Nb3Mo3Al2C4 (space group P3m1) was studied in PBEsol, where its bulk modulus B_0 equals 222 GPa. Within r2SCAN, Ta5Rh2 (space group I4/mmm) is found to have a frequency of the lowest Γ-point optical mode (negative values denote imaginary frequencies) of 62.41 cm^-1. SnCSi (space group Imm2) (under biaxial strain of +1.2% in the (001) plane) was studied in HSE06, where its calculated band gap E_g equals 0.0 eV. Within r2SCAN, La2RuGe (space group Amm2) is found to have a room-temperature resistivity of 91 μΩ·cm. LaAlWO6 (space group P312) was studied in PET-MAD-S 1.6 (machine-learned potential), where its frequency of the lowest Γ-point optical mode (negative values denote imaginary frequencies) equals 101.3 cm^-1. Within PET-OMAD-S (machine-learned potential), In3AlP2Sb2 (space group Cmm2) is found to have a heat of formation of -0.1 eV per atom. YAl2 (space group P6/mmm) was studied in LDA, where its DOS near E_F (about ±0.2 eV) equals 0.404 states/eV per atom and its avg. Fermi velocity v_F equals 5.752 10⁵ m/s. Within r2SCAN, BiSbGeO5 (space group Cm) (+2.4% uniaxial strain parallel to [001]) (remark: without LO-TO splitting) is found to have a top zone-centre optical mode of 895 cm^-1.